DFT results

Calculations on PbS3 (101) (space group P21/m) with r2SCAN+rVV10 yield an E_surf of 0.26 J m⁻².
With r²SCAN, we obtain for the (100) surface plane of CaSc2O4 (calcium scandate) (space group Fd-3m) (remark: may be polar) an E_surf of 1.77 J m⁻².
With DD-RSH-CAM with spin-orbit coupling, we obtain for Pb2ZrTiO6 (PZT 50/50) (space group P4mm) a computed electronic band gap of 3.65 eV.
Calculations on LiCuIn2Se4 (101) (space group I-4) with r2SCAN+rVV10 yield an E_surf of 0.55 J m⁻².